Computed values

## CN adsorbed on Al/Co-terminated CoAl(110) precovered with 14.3 Al per nm², 0.91 nm² cell
optB88-vdW//rev-vdW-DF2 results
remark: the same calculation in rev-vdW-DF2 missed its lab check on clean surfaces
formation energy relative to CH4(g), NH3(g) and H2(g): 1.75 eV
E_ads − E_ads(clean surface), positive if weaker: 0.17 eV